Ba(N3)Cl (P21/m, No. 11) by G0W0 with spin-orbit coupling -> calculated band-gap energy 7.1 eV
Mn2VO5 (Pnma) by r²SCAN+U -> calculated band-gap energy 0.5 eV
Sc2SiAs (Cmcm) by r²SCAN -> calculated band-gap energy 0.0 eV
Cu2Ga2Se3S (C2, No. 5) by r²SCAN -> calculated band-gap energy 0.7 eV; vs measured: CuGaS0.5Se1.5 (alloy, I-42d): optical gap = 1.67 eV (absorption)
MgNiSiO4 (Pnma) by r²SCAN+U -> calculated band-gap energy 4.4 eV
α-ScO(OH) by GW (G0W0 from r²SCAN) -> calculated band-gap energy 7.6 eV
GaRuO4 (P21/c, No. 14) by HSE -> calculated band-gap energy 1.7 eV
OsAs4 (C2/m) by HSE -> calculated band-gap energy 0.6 eV